Simulation summary

Compound	Case	Method	Remark	Result
CdTe (F-43m) with Al on 1.56% of the Cd sites (2.3×10²⁰ cm⁻³)	periodic array of neutral dopants, at the undoped r2SCAN+rVV10 lattice, no spin-orbit coupling	r2SCAN meta-GGA	not checked against measurements	Fermi level relative to the conduction band minimum in the rigid-band model of the undoped host with the same number of electrons 0.777 eV; density of states at the Fermi energy for a rigid-band model of the pristine host with equal electron density 7.1e+20 per eV per cm³
α-Ga2O3 (R-3c) with Sn on 3.12% of the Ga sites (1.3×10²¹ cm⁻³)	periodic array of neutral dopants, at the undoped r2SCAN lattice, no spin-orbit coupling	HSE06 on r²SCAN geometries	not checked against measurements	Fermi level relative to the conduction band minimum in the rigid-band model of the undoped host with the same number of electrons 1.294 eV; density of states at the Fermi energy for a rigid-band model of the pristine host with equal electron density 1.9e+21 per eV per cm³
cubic ZnS (F-43m) with I/(I+S) = 1.56% (4.0×10²⁰ cm⁻³)	periodic dopants in charge state q = 0, undoped lattice parameters from r2SCAN, w/o SOC	r2SCAN meta-GGA	not checked against measurements	Fermi level position above the CBM (pristine host, same electron density, compensating jellium) 0.733 eV
GaSb (space group F-43m) doped with 2.7×10²⁰ cm⁻³ Sn occupying 1.56% of the Ga sublattice	periodically arranged neutral impurities, cell dimensions from r2SCAN+rVV10 for the undoped crystal, no spin-orbit interaction	r2SCAN meta-GGA	not checked against measurements	Fermi level relative to the conduction band minimum in the rigid-band model of the undoped host with the same number of electrons 0.424 eV; density of states at the Fermi energy for a rigid-band model of the pristine host with equal electron density 1.9e+21 per eV per cm³
wurtzite-phase CdSe (P6_3mc) with an Cl concentration of 4.9×10²⁰ cm⁻³ (2.78% of the Se sites)	periodically arranged neutral impurities, cell dimensions from r2SCAN+rVV10 for the undoped crystal, no spin-orbit interaction	TASK on r²SCAN geometries	not checked against measurements	Fermi level position above the CBM (pristine host, same electron density, compensating jellium) 0.964 eV
AlSb (space group F-43m) doped with 5.4×10²⁰ cm⁻³ Te occupying 3.12% of the Sb sublattice	periodically arranged neutral impurities, cell dimensions from r2SCAN+rVV10 for the undoped crystal, no spin-orbit interaction	HSE06 on r²SCAN geometries	not checked against measurements	Fermi level relative to the conduction band minimum in the rigid-band model of the undoped host with the same number of electrons 0.184 eV; density of states at the Fermi energy for a rigid-band model of the pristine host with equal electron density 4.6e+21 per eV per cm³
heavily oxygen-doped 3C-SiC (F-43m, doping concentration 1.5×10²¹ cm⁻³, 3.12% C-site substitution)	ordered doping, neutral 3m-symmetry centers, lattice parameters constrained to undoped r2SCAN values, excluding spin-orbit coupling	HSE06 on r²SCAN geometries	not checked against measurements; another form is close in energy, and other methods may prefer it	Fermi level position above the CBM (pristine host, same electron density, compensating jellium) 1.010 eV
Tl-substituted InGaZnO₄ (R3m, 11.1% of the Zn sublattice, 1.4×10²¹ cm⁻³)	Ga and Zn ordered into separate layers, periodic impurities in the neutral charge state, lattice vectors from r2SCAN before doping, SOC off	HSE06 on r²SCAN geometries	not checked against measurements	Fermi level position above the CBM (pristine host, same electron density, compensating jellium) 1.374 eV
γ-polytype InSe (R3m) where Si occupies 2% of the In sites, dopant density 3.4 × 10²⁰ cm⁻³	bulk vdW solid, neutral dopant array, site coordinated by 3 Se plus 1 In in the lower half of the layer (z), undoped-host lattice parameters from r2SCAN+rVV10, site point group 3m, SOC off	TASK on r²SCAN+rVV10 geometries	not checked against measurements; another form is close in energy, and other methods may prefer it; the sampled k-points may miss some valleys	Fermi level position above the CBM (pristine host, same electron density, compensating jellium) 0.628 eV
cubic ZnS (F-43m) doped with Cl on 6.25% of the S sites (1.6×10²¹ cm⁻³)	periodic dopants in charge state q = 0, undoped lattice parameters from r2SCAN, w/o SOC	TASK on r²SCAN geometries	not checked against measurements; the sampled k-points may miss some valleys	Fermi level position with respect to the conduction band edge (EF − Ec) 0.941 eV
cubic BN (F-43m) doped with Si on 3.12% of the B sites (2.7×10²¹ cm⁻³)	periodic dopants in charge state q = 0, undoped lattice parameters from r2SCAN, w/o SOC	HSE06 on r²SCAN geometries	not checked against measurements	Fermi level position above the CBM (pristine host, same electron density, compensating jellium) 0.790 eV
Al-doped Zn₂SnO₄ (P₄₁₂₂), 6.25% Al_Zn, 1.5×10²¹ cm⁻³	neutral dopants periodically arranged on sites of symmetry 2 with 6-fold oxygen coordination, undoped lattice constants from r2SCAN, SOC omitted	TASK on r²SCAN geometries	not checked against measurements	Fermi level position with respect to the conduction band edge (EF − Ec) 1.265 eV